Calculated properties

- rhombohedral LaRbS₂ (R3̄m), under biaxial strain of -2.4% in the (101̄0) plane: r2SCAN minimum optical phonon frequency ω_min at the Γ point (imaginary modes negative) 75.70 cm^-1, mean high-frequency relative permittivity 4.386, mean long-wavelength refractive index 2.094
- monoclinic CoNiPt₆Si₈ (Cm), under biaxial strain of +3% in the (001) plane: SevenNet-l3i5 (machine-learned potential) volume 15.0 Å3/atom
- trigonal Cd₅HgTe₆ (P3m1): HSE06@PBE computed lowest direct band-gap energy E_dir 1.179 eV
- zincblende AsGa: HSE06 computed energy band gap 1.03 eV; vs lab value: band gap = 1.42 eV (300 K, bulk)
- rhombohedral AgLiO₆Ta₂ (R3): SevenNet-0+D3(BJ) (machine-learned potential) ΔE_f -2.39 eV/atom
- InGa3P2As2 (Pmm2): GLLB-SC effective mass of electrons 0.08 m_0
- SeTeW, isolated sheet: HSE06@PBE electron affinity χ 3.29 eV
- monoclinic ordered Hf₀.₅Ti₀.₅O₂ (Pc), +1.5% axial strain along [001] at fixed cross-section: r2SCAN (remark: doubtful) effective mass of electrons 2.61 m_0
- trigonal ordered Sn₀.₅Ge₀.₅Se₂ (P3̄m1): r2SCAN+rVV10 ΔE_f -0.28 eV/atom
- orthorhombic GeHfO₈Ti₂ (Pmm2), +0.75% [010]/[001] shear strain: r2SCAN0 computed energy band gap 4.99 eV
- monoclinic P₄PdZn (Pc): HSE06@PBE computed lowest direct band-gap energy E_dir 1.418 eV
- trigonal SSeW (P3̄m1), under biaxial strain of +2% in the (0001) plane: PBE+D3(BJ) volume 19.2 Å3/atom
- rhombohedral ordered Si₃.₅Ge₁.₅C₂ (R3m), pressurized to 0.5 GPa: rev-vdW-DF2 unit cell dimension a 3.044 Å, lattice parameter c 74.73 Å, ρ 3.843 g/cm3, mean distance to the closest neighbouring atom 2.088 Å, min. Si–1NN distance 1.847 Å, distance from silicon to the furthest atom in its first coordination sphere 2.749 Å
- As2S3, sheet: PBEsol ionisation energy 5.77 eV
- GeSi5 (P3m1): WC volume 20.5 Å3/atom
- trigonal Si₂SrTi₂ (P3̄m1): r2SCAN DOS within ~0.2 eV of E_F 0.327 states/eV per atom, spin polarization around the Fermi energy 90.01 %, largest on-site spin moment 0.851 μ_B
- 2H-AsIn: PBE minimum optical phonon frequency ω_min at the Γ point (imaginary modes negative) 39.75 cm^-1
- rhombohedral Al₂LaLuO₆ (R32), under biaxial strain of +1% in the (0001) plane: PET-OMAD-S (machine-learned potential) E_strain 2.959 meV/atom, average in-plane normal stress (+ tensile, − compressive) 4.498 GPa
- rhombohedral AlCu₂Ni (R3̄m): PBEsol in-plane ρλ product 7.166 10⁻¹⁶ Ω m², ρ × λ parallel to the c axis 12.41 10⁻¹⁶ Ω m²
- cubic Au₇Nb (Im3̄m), lattice parameters set to FeAu₇ values: revPBE DOS within ~0.2 eV of E_F 1.422 states/eV per atom
- rhombohedral Co₃GePdSi₃ (R3), uniaxial [0001] strain of -2.4%: PBE DOS within ~0.2 eV of E_F 0.431 states/eV per atom, E_strain 4.986 meV/atom, applied uniaxial stress (σ > 0 for tension) -5.699 GPa
- hexagonal GaInSSe (P6̄m2): MACE-MPA-0+D3(BJ) (machine-learned potential) elastic tensor component C44 10.00 GPa, ν_H 0.262
- Hg₂O₄W, isolated sheet: PBE electron affinity χ 3.71 eV
- Te (Pm-3m): PBEsol unit cell dimension a 3.142 Å, ρ 6.830 g/cm3, mean distance to the closest neighbouring atom 3.142 Å; vs lab value: Te (rhombic (as listed), metallic): density = 6.25 g/cm³